| Formula | Symmetry | System | Method | Remark | Surface formation energy [J/m²] |
|---|---|---|---|---|---|
| RhCu4Zn5 | P4/mmm | (101) surface, 8.7 Å film | HSEsol | doubtful: it includes the strain energy of another functional's geometry | 1.8 |
| Zr₂N₂O(001) slab | C2/m | 12.2 Å film | HSE06 | - | 0.9 |